According to RPBE, substitutional W on the Al site in AlCu [C2/m] (Al(4i) site with dNN = 2.50 Å (to Cu), cell angle β = 125°) (remark: not checked against measurements) has a relative formation energy of W (most stable site = 0) under extreme Cu-rich conditions, at which a native defect forms at no energy cost of 1.37 eV, a relative formation energy of W (most stable site = 0) under extreme Al-rich conditions, at which a native defect forms at no energy cost of 2.17 eV and a relative formation energy of W (most stable site = 0) at chemical potentials midway between the two limits of 1.77 eV.